An O atom (bonded to 3 In; 3.41 Å from the defect) at interstitial H (charge -1; as a hydroxyl; nearest metals Ga at 2.4 Å, In at 2.6 Å, In at 2.7 Å, In at 2.8 Å and In at 3.2 Å) in amorphous In-Ga-Zn oxide (In:Ga:Zn = 4:1:1) was studied in r2SCAN (remark: such values missed their lab check; a learned potential made the glass; metals trap two of the electrons, and in HSE06 such forms are almost never as stable as charge +1; includes a lasting rearrangement of the glass), where its ¹⁷O NMR quadrupolar coupling parameter C_Q equals 4.16 MHz and its EFG tensor asymmetry equals 0.58. An O atom (bonded to 2 In and 1 Zn; to 3 In and 1 Zn without the defect; 2.58 Å from the defect) at an O vacancy (charge 0; the missing O was bonded to 2 In and 1 Ga; nearest metals Ga at 1.5 Å, In at 1.8 Å, In at 2.5 Å, Ga at 3.4 Å and Zn at 3.5 Å) in amorphous multicomponent oxide with In, Ga and Zn cations in a mole ratio of 3:1:2 was studied in r2SCAN (remark: not checked against measurements; a learned potential made the glass; with the core hole its sign may differ), where its initial-state contribution to the O 1s binding energy shift from the average over O atoms in the defect-free film equals -0.73 eV and its defect-induced initial-state shift in the O 1s binding energy of the same atom equals -0.03 eV. Within r2SCAN, an O atom (bonded to 1 In and 2 Ga; 2.75 Å from the defect) at an O vacancy holding one H (charge +1; as H on metal; the missing O was bonded to 3 Ga and 1 Zn; nearest metals Ga at 1.8 Å, Ga at 2.2 Å, Ga at 2.3 Å, Zn at 2.3 Å and Ga at 2.9 Å) in amorphous multicomponent oxide with In, Ga and Zn cations in a mole ratio of 1:3:2 (remark: such values missed their lab check; a learned potential made the glass) is found to have a ¹⁷O NMR quadrupolar coupling parameter C_Q of 5.46 MHz and an EFG tensor asymmetry of 0.19. Within RPBE//rev-vdW-DF2, Al(CH2CHCH2)I2 on the Al/Rh-terminated (110) surface of RhAl (remark: the same calculation in rev-vdW-DF2 missed its lab check; some starts fell apart, so it may be short-lived) is found to have an E_ads (negative if bound) of -1.79 eV and an E_f (vs. Al(s), CH4(g), HI(g), H2(g)) of 0.02 eV. Heusler LuAu2In (r²SCAN geometry) was studied in PBEsol + Boltzmann transport with a constant mean free path (remark: the same calculation in r2SCAN missed its lab check; the mean Hall coefficient's sign depends on the scattering that is assumed), where its ordinary low-field Hall coefficient R_H at 295 K (negative for electrons) equals 0.986 ×10⁻¹⁰ m³/C. Ru [P63/mmc] (under uniaxial strain perpendicular to (10-10), in-plane lattice parameters fixed) was studied in PBEsol (remark: not checked against measurements; in r2SCAN an instability sets in before the peak), where its theoretical strength in uniaxial strain, taken at the first true-stress peak equals 51.9 GPa and its ε_eng at peak tensile stress equals 21 %. HfCl4 adsorbed on a full inhibitor layer of butanethiol (bound by BuSH → C4H9S* + ½ H2; 6.1 per nm²), less one molecule per cell, on bare Cu(111) (1.48 nm² cell) was studied in rev-vdW-DF2//r²SCAN+rVV10 (remark: not checked against measurements), where its energy change on adsorption of the intact molecule (negative if bound) equals -0.45 eV. Within rev-vdW-DF2//r²SCAN+rVV10, the reaction HF(g) → F(surface) + 1/2 H2(g) on molybdenum (100) surface, bare before adsorption, with 15.2 × 10¹⁴ F atoms/cm² adsorbed (0.79 nm² surface cell) (remark: r2SCAN+rVV10 missed its lab check; r2SCAN+rVV10's magnetism here may be an artefact) is found to have a coverage-averaged reaction energy, 0 → this coverage of -1.25 eV. bond breaking in a free ReO molecule to give neutral Re and O atoms was studied in r²SCAN-D4//ωB97X-D3(BJ) (remark: not checked against measurements; a ground state's spin is unsure; lacks the spin-orbit correction), where its dissociation energy at 0 K equals 5.51 eV. Within r2SCAN, a Zn atom (with a share of the trapped electrons; neighbours O at 1.99, 2.12 and 2.15 Å; nearest metal Zn at 2.50 Å; 1.81 Å from the defect) at an O vacancy holding one H (charge -1; as H on metal; the missing O was bonded to 1 In, 1 Ga and 2 Zn; nearest metals Zn at 1.7 Å, Zn at 1.8 Å, Ga at 1.8 Å, In at 2.6 Å and Zn at 3.3 Å) in melt-quenched amorphous InGaZnO4 (quench rate 270 K/ps) (remark: not checked against measurements; a learned potential made the glass; it may ionize in a larger cell; metals trap two of the electrons, and in HSE06 such forms are almost never as stable as charge +1; without the cell's charged background, about 0.2 eV higher per unit of positive charge; with the core hole its sign may differ) is found to have an initial-state contribution to the Zn 1s binding energy shift from the average over Zn atoms in the defect-free film of 0.65 eV and a defect-induced initial-state shift in the Zn 1s binding energy of the same atom of 0.31 eV. An O atom (bonded to 1 In and 2 Ga; 4.00 Å from the defect) at an O vacancy holding two H (charge 0; as two H on metals; the missing O was bonded to 3 In and 1 Zn; nearest metals In at 2.0 Å, In at 2.2 Å, In at 2.3 Å, Zn at 3.1 Å and Ga at 3.6 Å) in amorphous multicomponent oxide with In, Ga and Zn cations in a mole ratio of 2:1:1 was studied in LAK on r²SCAN geometries (remark: such values missed their lab check; a learned potential made the glass), where its ¹⁷O NMR quadrupolar coupling parameter C_Q equals 5.34 MHz. Within LC-ωPBE-D3(BJ)/SMD//B3LYP-D4, Si-N bond breaking by F⁻(aq) in SiCN modeled as a Si(OH)3-NHCH3 cluster (3 extra explicit H2O, [etchant] = 1 M, associative pathway) (remark: this method missed its lab check) is found to have a Gibbs free energy of the reactant complex relative to the separated reactants at 25 °C of 30.0 kJ mol⁻¹, a G(TS1) − G(separated reactants) for Si–F formation at 25 °C of 47.6 kJ mol⁻¹, a relative Gibbs energy of intermediate 1 (adduct, 25 °C, separated reactants = 0) of 45.0 kJ mol⁻¹, a relative Gibbs energy of TS2 (hydrogen transfer, 25 °C, separated reactants as zero) of 46.2 kJ mol⁻¹, a ΔG(separated reactants → adduct Int2) at 25 °C of 25.6 kJ mol⁻¹ and a Gibbs energy ΔG of transition state 3 (hydrogen transfer step) with respect to infinitely separated reactants at 25 °C of 27.8 kJ mol⁻¹. Within r²SCAN+rVV10, a pseudomorphic Fe film on W(100) (2-monolayer film) (remark: the slab's magnetism may be an artefact) is found to have a work function of 3.54 eV, a shortest adlayer–W(substrate) interatomic distance, first adlayer of 2.67 Å, a q_Bader per atom (first layer) of -0.14 e, an abs(μ_spin) per atom (Hirshfeld, top layer) of 3.17 μ_B and an E_d − E_F of the surface layer of -1.47 eV. Pca2₁ Hf0.5Zr0.5O2 with 3.12% Ba on cation sites, compensated by vacancies on 1.56% of O sites (0 GPa, Zr16Hf15BaO63 quasirandom supercell, single configuration, single domain, 1-axis on the long axis, 3-axis on the polarization vector as defined from cubic fluorite) was studied in r²SCAN+rVV10 (remark: not checked against measurements), where its elastic constant C44 equals 90 GPa, its elastic constant C55 equals 87 GPa and its elastic constant C66 equals 120 GPa. Within DD-RSH-CAM, Au on Sn's site in alpha-SnO [P4/nmm] (remark: a charge may not be stable; this method missed its lab check) is found to have a lowest stable charge state of -2 e. Within HISS, a dangling bond of Si3≡C• type near the SiO2 interface with both polar faces of 4H-SiC (model 4) (0.9 Å into the 4H-SiC from interface 2, the C face, (000-1), of 4H-SiC against SiO2, Fermi level at the VBM of 4H-SiC, against H2 molecules) (remark: one site in one model; not checked against measurements) is found to have a ΔE_f (q = +1) from the H-terminated site of 2.52 eV, a ΔE_f (q = 0) from the H-terminated site of 2.21 eV and a ΔE_f (q = -1) from the H-terminated site of 4.18 eV. the aqueous cleavage of the Si-O bond of Si(OH)-O at a corner of the prism Si6O9, on the edge between its two triangles, whose other corners bear H (a cluster model of SiO2) by water (microsolvated by 3 additional waters, in pure water, associative channel) was studied in LC-ωPBE-D3(BJ)/SMD//B3LYP-D4 (remark: this method missed its lab check), where its Gibbs free energy of the reactant complex relative to the separated reactants at 25 °C equals 15.2 kJ mol⁻¹, its G(TS1) − G(separated reactants) for Si–O formation at 25 °C equals 50.2 kJ mol⁻¹, its relative Gibbs energy of intermediate 1 (adduct, 25 °C, separated reactants = 0) equals 43.4 kJ mol⁻¹, its ΔG(separated reactants → adduct Int2) at 25 °C equals 73.9 kJ mol⁻¹, its free-energy change from the separated reactants to the third transition state at 25 °C (breaking of the Si-O bond and transfer of 2 H) equals 94.9 kJ mol⁻¹ and its relative Gibbs energy of the post-reaction complex (25 °C, separated reactants as zero) equals 15.0 kJ mol⁻¹. CH3CCHCCH2* dissociation to CH3CCHCCH* + H* on the CoSi(100) surface exposing both Co and Si was studied in harmonic transition-state theory on rev-vdW-DF2 (remark: this method missed its lab check on barriers), where its log10 k_fwd (s⁻¹) at 200 °C equals 10.8, its log10 k_fwd (s⁻¹) at 300 °C equals 11.2, its log10 k_fwd (s⁻¹) at 400 °C equals 11.5 and its log10 of the reverse rate constant in s⁻¹ at 300 °C, per site at unit coverages equals 9.8. Within PBEsol ΔSCF on r²SCAN+rVV10 geometries, an O atom (in C2H7OSi; bonded to H and Si; accepting an H bond from O, donating an H bond to O) of the adsorbed product of the step O-SiMe2(NMe2)* + H2O → O-SiMe2(OH)* + HNMe2 (earlier: SiMe2(NMe2)2 binds at O-H and loses NMe2 as HNMe2) on silanol-terminated SiO2 (α-cristobalite, (101) face) with 4.9 single ≡Si–OH sites per nm² (coverage = 0.61/nm2) (remark: not checked against measurements; the product may have lower forms) is found to have an O 1s XPS peak shift in binding energy, referenced to O with 2 bonded H neighbours in H2O vapour of -1.86 eV. The band of the Si-H stretch of SiH bonded to Ge (one mode per cell) at the reacting site after the step SiH2Cl* → SiH* + HCl(g) (at two bonded surface atoms (Ge-SiH2Cl and Ge-H)) on (110)-oriented silicon with hydrogen surface termination outside the reaction site (cell area 1.3 nm²) was studied in rev-vdW-DF2 (remark: not checked against measurements; the product may have lower forms), where its I_IR per cell (E ⊥ surface) equals 6.3 km/mol. Within optB88-vdW on rev-vdW-DF2 geometries, an ordered monolayer of the carboxylic acid C11H5F17O2 (R-COOH → RCOO* + ½ H2, R = 1H,1H,2H,2H-perfluorodecyl) on pristine TiN(100) (coverage 3.2 molecules nm⁻², 2 per surface cell) (remark: not checked against measurements) is found to have a SAM formation energy per molecule vs the unfunctionalized surface and gas-phase precursor (negative if exothermic) of -3.47 eV. Bi on Zr's site in monoclinic ZrO2 [P21/c] (charge -1, atom: O with 3 Zr at 2.13 to 2.22 Å and 1 Bi at 2.42 Å, 2.4 Å from the defect) was studied in r2SCAN, where its ground-state q_Bader(O) equals -1.34 e and its change in O Bader charge relative to the perfect crystal equals 0.02 e. SiH3(NiPr2) on the bare MgO(100) surface (molecular adsorption, coverage 0.71 nm⁻²) was studied in r²SCAN+rVV10, where its adsorbate charge state from Bader charge analysis (net charge, electron gain negative) equals -0.09 e and its VL shift upon adsorption equals 0.22 eV. wurtzite AlN with 29.2% Sc on the cation sublattice (unstressed, disorder represented by a single Al34Sc14N48 quasirandom cell) was studied in HSE06, where its v_L along c at constant D equals 9.16 km/s. Within rev-vdW-DF2, the reaction Rh(MeCp)(chd)(g) + 5/4 HCHO(g) → Rh(s) + 2 C6H6(g) + 5/4 CO(g) + 11/4 H2(g) (chd: 1,3-cyclohexadiene) (remark: this method missed its lab check, putting depositions too far uphill) is found to have a ΔE_rxn (electronic) of 0.16 eV, a Gibbs free energy change at 200 °C for gaseous reactants and products each at 1 bar of -2.67 eV, a Gibbs free energy change at 300 °C for gaseous reactants and products each at 1 bar of -3.14 eV and a Gibbs free energy change at 400 °C for gaseous reactants and products each at 1 bar of -3.62 eV. Within a collision-limit estimate on ωB97M-V//PBE0-D3(BJ), the gas-phase reaction Pt(triaz)2 → Pt(triaz) + triaz (triaz: 1,3-diisopropyltriazenido) (remark: not checked against measurements) is found to have a log10 k_∞ (s⁻¹), upper bound, 200 °C of -25.9, a log10 k_∞ (s⁻¹), upper bound, 300 °C of -17.4 and a log10 k_∞ (s⁻¹), upper bound, 400 °C of -11.5. The point defect Hg_Ge in Ge (total spin moment of 2 μB in the 0 charge state and 1 μB in the -1 charge state) was studied in DD-r²SCAN (remark: the spin is unsure; depends on the cell's size; from an extrapolated curve; such barriers missed their lab check, and real ones can be far lower), where its classical electron-capture energy barrier from the crossing of the configuration-coordinate curves, initial charge 0 equals 1.26 eV and its classical barrier for hole capture at charge state -1 (configuration-coordinate diagram) equals 0.20 eV. Within optB88-vdW//rev-vdW-DF2, the surface reaction MoO2Cl2(ad) → MoO2Cl(ad) + Cl(ad) on the Si termination of tetragonal MoSi2(112) in the presence of preadsorbed Si (16.9 atoms per nm²) (surface cell area 1.24 nm²) (remark: the same calculation in rev-vdW-DF2 missed its lab check on clean surfaces' barriers; the surface itself rearranges; the layer rearranges into a lower form than its reference; the layer has a lower arrangement that the search missed; counts from the reactant's rearranged layer) is found to have an intrinsic activation energy of the surface step, from the adsorbed reactant of 0.33 eV. The point defect Sb_S in tungstenite (WS2) [P63/mmc] was studied in r²SCAN+rVV10 with HSE06 band edges + a hydrogenic model with r²SCAN's band mass (remark: this method missed its lab check), where its ε(0/-) − E_v equals 0.09 eV and its E_c − ε(0/-) equals 1.49 eV. the reaction TaH3(cyclo[CCHCHCHCH])(Cp)* → TaH3(Cp)* + cyclo[CCHCHCHCH]* on Si-terminated TaSi2(10-12) was studied in harmonic transition-state theory on optB88-vdW//rev-vdW-DF2 (remark: the same calculation in rev-vdW-DF2 missed its lab check on barriers; the surface itself rearranges; the barrier may be too low, as DFT didn't follow the whole path), where its log10 of the reverse rate constant in s⁻¹ at 300 °C, per site at unit coverages equals 1.5. monoclinic Hf0.5Zr0.5O2, space group P21/c, doped with antimony (18.8% of cation sites) and containing 4.69% compensating oxygen vacancies (unstressed, disorder represented by a single Hf13Zr13Sb6O61 quasirandom cell) was studied in r2SCAN, where its direction-averaged clamped-strain static permittivity equals 22.4, its lowest principal static dielectric constant at constant strain equals 19.0, its intermediate principal clamped static permittivity ε^S equals 22.3 and its largest principal static ε_r at constant strain equals 25.7. Within r2SCAN, a Ga atom (neighbours O at 1.86, 1.87, 1.94, 1.95 and 2.21 Å; nearest metal Ga at 2.73 Å; 2.01 Å from the defect) at an O vacancy holding one H (charge 0; as H on metal; the missing O was bonded to 2 Ga and 1 Zn; nearest metals Ga at 1.9 Å, Ga at 2.0 Å, Zn at 2.1 Å, Ga at 2.6 Å and Zn at 3.1 Å) in amorphous Ga-Zn mixed oxide with a molar Ga-to-Zn ratio of 2:1 (remark: not checked against measurements; a learned potential made the glass; this method's Ga and In couplings were 30 to 70% too small in two measured radicals; the isotropic part lacks core polarization; this form is never the stable one in HSE06) is found to have an isotropic hyperfine coupling a_iso of gallium-69 of 97.0 MHz, a smallest-magnitude principal value of the ⁶⁹Ga hyperfine tensor of 93.0 MHz, a ⁶⁹Ga hyperfine tensor eigenvalue of second-largest magnitude of 94.0 MHz and a ⁶⁹Ga hyperfine principal value (largest in magnitude) of 104 MHz.